Simulation summary

1. Si(110) slab with H atoms on the remaining surface sites, band of the symmetric Si-H stretch of SiH3 bonded to Si (one mode per cell) at the reacting site after the step SiH3Cl(g) → SiH3* + Cl* (at two bonded surface atoms (bare Si and bare Si)), in-plane cell area of 1.3 nm²: r²SCAN+rVV10 (remark: the product may have lower forms) mean length of the bonds involved in the stretch 1.486 Å, k$_∥$ (Cartesian, interatomic, along the bond) 16.5 eV/Å²
2. α-cristobalite SiO$_2$(101) surface with 4.9 single silanol groups per nm², band of the O-H stretch of OH bonded to Hf (the 2nd highest in wavenumber of 3 such; one mode per cell) at the reacting site before the step Hf-O-H* + SiH3(NiPr2) → Hf-O-SiH3* + HNiPr2 (earlier: HfCl4 binds at O-H and loses Cl as HCl, then H2O replaces the grafted group's Cl with OH, releasing HCl (three times)), in-plane cell area of 1.6 nm²: rev-vdW-DF2 mean length of the bonds involved in the stretch 0.969 Å